DFT results

Formula, Symmetry, System, Method, Remark, Maximum PF/τ at room temperature [×10¹⁰ W/(m K² s)], Maximum PF/τ at 600 K [×10¹⁰ W/(m K² s)], Maximum PF/τ at 900 K [×10¹⁰ W/(m K² s)]
PdS2O8, "C2/m, #12", holes, r²SCAN + spin-orbit coupling, "The undoped crystal's own electrons and holes change the coefficient by 10 μV/K or more up to 10¹⁸ per cm³ at 900 K, and the second set's often at heavier doping and lower temperature too. Those values hang on the gap, and on giving electrons and holes the same relaxation time. r2SCAN usually makes a gap too narrow. HSE06 gives these bands a gap of 2.83 eV; The holes are so heavy that they may hop rather than move in bands, which the calculation assumes", 14, 18, 21